Computed values

OH-terminated α-cristobalite SiO$_{2}$(101) bearing 4.9 single Si–OH groups per square nanometer, C atom (in C9H22N3, which has no bond to the surface; bonded to H, N and 2 C; one of 2 alike) of reacted N,N'-diisopropyl-N'',N''-dimethylguanidine (turned into C9H22N3 (with H from the slab, with no bond to the surface)), surface coverage 0.61 nm⁻² by HSE06 ΔSCF on r²SCAN+rVV10 geometries (remark: not checked against measurements; other products may be lower) → core-level C 1s binding-energy shift (relative to C bonded to H, N and 2 C in gaseous Hguan, 1.45, 1.52 and 1.53 Å from its heavy neighbours) 1.33 eV